r2SCAN run on CsRb3N6I2 (No. 75) (remark: doubtful) finished: reciprocal of the direction-averaged inverse hole effective mass = 3.467 m0